Computed values

| crystal | symmetry | system | theory | result |
|---|---|---|---|---|
| Co2Ni2GeSi3 | Pm | +0.8% biaxial strain parallel to (001) | GFN1-xTB (tight binding) | E(ε) − E(0) 1.252 meV/atom; half-trace of the in-plane stress tensor (compression negative) 1.423 GPa |
| InAl3N3As | P3m1 | +1% biaxial strain in the (0001) plane | PET-MAD-S 1.6 (machine-learned potential) | E(ε) − E(0) 2.012 meV/atom; half-trace of the in-plane stress tensor (compression negative) 2.247 GPa |
| WS2 | P6_3/mmc | +0.8% biaxial strain parallel to (0001) | PET-OMAD-S+D3(BJ) (machine-learned potential) | E(ε) − E(0) 2.109 meV/atom; half-trace of the in-plane stress tensor (compression negative) 2.521 GPa |
| BaPbTi2O6 | P4/mmm | -1% biaxial strain parallel to (110) | PBEsol | E(ε) − E(0) 3.107 meV/atom; half-trace of the in-plane stress tensor (compression negative) -3.863 GPa |
| CuPt-ordered GaAlAs2 | R3m | +3% uniaxial strain along [1-100] | PET-OMat-S (machine-learned potential) | E(ε) − E(0) 6.781 meV/atom; uniaxial tensile stress (negative in compression) 3.052 GPa |
| Nb2Se3 | P2_1/m | +2.4% [100] uniaxial strain, lateral dimensions fixed | PET-OMAD-S (machine-learned potential) | E(ε) − E(0) 4.128 meV/atom; uniaxial tensile stress (negative in compression) 2.661 GPa |
| FeCoNi2B2 | Fmm2 | [010] axis strained uniaxially by -2.4% | SevenNet-l3i5 (machine-learned potential) | E(ε) − E(0) 5.191 meV/atom; uniaxial tensile stress (negative in compression) -7.944 GPa |
| wurtzite BP | P63mc | -1% biaxial strain in the (0001) plane | PET-OMat-S (machine-learned potential) | E(ε) − E(0) 3.263 meV/atom; half-trace of the in-plane stress tensor (compression negative) -4.512 GPa |
| Cs2HgCl4 | P2_1 | +0.8% biaxial strain parallel to (010) | PBEsol | E(ε) − E(0) 0.154 meV/atom; half-trace of the in-plane stress tensor (compression negative) 0.152 GPa |
| ordered Cs0.5K0.5Br | P-3m1 | +1.5% biaxial strain parallel to (0001) | PBE | E(ε) − E(0) 1.262 meV/atom; half-trace of the in-plane stress tensor (compression negative) 0.305 GPa |
| Fe2Si3 | P-4c2 | +0.75% biaxial strain parallel to (001) | PBEsol | E(ε) − E(0) 1.658 meV/atom; half-trace of the in-plane stress tensor (compression negative) 3.083 GPa |
| TaNbAs2 | Imm2 | +0.5% biaxial strain in the (001) plane | PBEsol | E(ε) − E(0) 0.788 meV/atom; half-trace of the in-plane stress tensor (compression negative) 1.439 GPa |
| CaTiCl5 | C2/c | [001] axis strained uniaxially by -0.75% | PET-OMat-S (machine-learned potential) | E(ε) − E(0) 0.240 meV/atom; uniaxial tensile stress (negative in compression) -0.401 GPa |
| PbSiGe2 | P-4m2 | +1% uniaxial strain along [110], other dimensions held | PET-MAD-S 1.6 (machine-learned potential) | E(ε) − E(0) 0.662 meV/atom; uniaxial tensile stress (negative in compression) 0.837 GPa |
| ordered Ga0.5Al0.5N | P3m1 | +3.6% biaxial strain parallel to (0001) | MACE-MPA-0+D3(BJ) (machine-learned potential) | E(ε) − E(0) 35.88 meV/atom; half-trace of the in-plane stress tensor (compression negative) 13.97 GPa |
| ordered Cd0.8Zn0.2Te | Cm | -1.5% (001) biaxial strain, out-of-plane dimension fixed | Stillinger-Weber (force field) | E(ε) − E(0) 4.833 meV/atom; half-trace of the in-plane stress tensor (compression negative) -1.618 GPa |